Calculated properties

Calculations on substitutional S on the N site in MgGeN2 in I-42d (1 of 20 replaced) with AM05 (remark: doubtful: it includes the strain energy of another functional's geometry) yield a ΔE_sub of 2.28 eV. Calculations on Li substituting for Ge (next to 3 Se and 3 Te) in Sn2Ge2SeTe3 in R3m (1 in 8) with PET-MAD-S 1.6 (machine-learned potential) yield a ΔE_sub of -2.03 eV. With MACE-MPA-0 (machine-learned potential), we obtain for substitutional Re on the Ga site in chalcopyrite AgGaSe2 (1 of 8 replaced) a ΔE_sub of 3.38 eV. With r2SCAN meta-GGA, we obtain for P substituting for S in Ti3AgS6 in P-31c (1 in 24) a ΔE_sub of 1.57 eV. With HSE06 hybrid DFT, we obtain for Ta substituting for Cu in LaCuO3 in R-3c (1 in 8) (remark: doubtful: the cells may differ in a second way, such as a distortion that only some of them made, so their differences needn't come from the stated change) a ΔE_sub of -11.49 eV. With MACE-MPA-0 (machine-learned potential), we obtain for substitutional S on the Te site (site 1 of 3) in ordered Hg0.25Zn0.75Te in Pmn21 (1 of 16 replaced) a ΔE_sub of -0.18 eV. With DFT (PBEsol), we obtain for substitutional Ir on the Ru site in Sc4RuZnGa2 in R-3m (1 of 4 replaced) a ΔE_sub of -0.75 eV. Calculations on substitutional Sn on the Al site (6-fold site) in CaAl2SiO6 in Cc (1 of 8 replaced) with r2SCAN meta-GGA yield a ΔE_sub of 6.03 eV. Calculations on substitutional F on the O site (site 7 of 8) in Ca2Ru3O8 in P1 (1 of 16 replaced) with r2SCAN+rVV10 (remark: doubtful: it includes the strain energy of another functional's geometry) yield a ΔE_sub of -0.95 eV. Calculations on Ag substituting for Cu in Nb5Cu4Si4 in I4/m (1 in 12) with r2SCAN meta-GGA yield a ΔE_sub of 1.09 eV. With HSE06 hybrid DFT, we obtain for substitutional Ge on the In site (site 2 of 2) in ordered In0.75Al0.25As0.5Sb0.5 in Amm2 (1 of 12 replaced) (remark: doubtful: it includes the strain energy of another functional's geometry) a ΔE_sub of 1.27 eV. With PET-OMat-S (machine-learned potential), we obtain for Sb substituting for Te (next to 4 Cd) in MgCd5S4Te2 in P3m1 (1 in 8) a ΔE_sub of 1.34 eV.